{"compound": "surface-fluorinated (1̄11)-oriented monoclinic HfO₂ (fluorine areal density 18.3 nm⁻²)", "system": "surface Hf atom (bonded to 4 F and 4 O; 2.2 Å below the adsorbate-free surface's top heavy atom) beside intact adsorbed Mo(CO)6, surface concentration Γ = 0.76 nm⁻²", "method": "r²SCAN ΔSCF on r²SCAN+rVV10 geometries", "remark": "its lab check passed, but had no case like this; the surface is metastable, as it has a lower form; a bond of the surface opens; less sure, as electrons probably drifted into a level that the hole pulls down; less sure for a transition metal in a compound", "hafnium 4f7/2 core-electron binding energy shift (ΔCEBE) from the same level in the substrate [eV]": 0.98, "final-state relaxation term in BE(Hf 4f7/2) − BE(substrate Hf 4f7/2) [eV]": 0.33}